DFT results

K2NiF4-type calcium orthogermanate, Ga substitutional on Ge (Ga(Ge)) by r2SCAN, against HSE06's band edges => acceptor ionization energy 1.01 eV, energy separation between the deepest defect level and the nearest band edge 1.01 eV
half-Heusler MgCuSb by r²SCAN => ΔEf -0.3 eV atom⁻¹
chalcopyrite CdGeAs2 (I-42d), interstitial Cu by a hydrogen-like model (on r2SCAN's band mass) (remark: a hydrogen-like estimate) => position of the defect's donor level below E_CBM 0.00 eV, energy separation between the deepest defect level and the nearest band edge 0.00 eV
Nd6OsO12 (R-3) by r2SCAN, with HSE06's ε∞ => static dielectric constant ε0 19
(012) BiGaO3 surface (Pcca), against: GaAs by r²SCAN => ionization potential (semilocal DFT) 6.49 eV, electron affinity Eea calculated with a semilocal XC functional 4.11 eV
UZrN2 (R-3m) by r²SCAN => ΔEf -1.8 eV atom⁻¹
Ba2ZnN2 (I4/mmm) by HSE06 => calculated band gap 1.2 eV
HfCuSi (I4/mmm) by r²SCAN => current spin polarization P (majority minus minority) 0.00 %, ħω_p (minimum over directions) 4.18 eV, ωp (maximum over directions) 4.52 eV, electron mean free path–resistivity product λρ_0 16.5 10⁻¹⁶ Ω m², resistivity–mean free path product along the most favorable axis 15.7 10⁻¹⁶ Ω m², resistivity scaling figure of merit ρ0 × λ (worst axis) 18.5 10⁻¹⁶ Ω m²